TASK on r²SCAN+rVV10 geometries run on N-doped γ-InSe (space group R3m), 3.12% N on the Se sublattice, 5.3×10²⁰ cm⁻³, layered bulk, ordered neutral dopant array, 3m site with 3 nearest In in its layer's upper half along z, undoped-host r2SCAN+rVV10 cell, no SOC (remark: not checked against measurements; another form is close in energy, and other methods may prefer it; its carriers are neither clearly free nor bound; the valence band edge is ill-defined) finished: shift due to doping of the lowest-energy minority-spin level arising from the splitting of the valence band maximum (VBM) = -0.278 eV, host VBM character of the lowest VBM-derived minority-spin level = 39 %, doping-induced valence-band-edge shift ΔEv for the second-lowest split component (minority spin) = 0.276 eV, share of the valence-band-edge spectral weight in its second-lowest split component (minority spin) = 56 %
LAK on r²SCAN geometries run on heavily doped InGaZnO4 (R3m) in which 1.4×10²¹ phosphorus atoms per cm³ replace 11.1% of the indium atoms, Ga and Zn on separate crystal planes, periodically arranged neutral dopants, cell fixed to the undoped r2SCAN one, site point group m, spin-orbit interaction omitted (remark: not checked against measurements; another form is close in energy, and other methods may prefer it) finished: valence band edge shift due to doping (lowest split component) = -0.047 eV, SW of the lowest VBM sublevel = 14 %, shift of the second-lowest VBM sublevel (doped − undoped) = 0.025 eV, spectral weight carried by the second-lowest component of the split valence band maximum = 45 %, third-lowest valence band edge sublevel shift on doping = 0.077 eV, SW of the third-lowest valence-band-edge sublevel = 29 %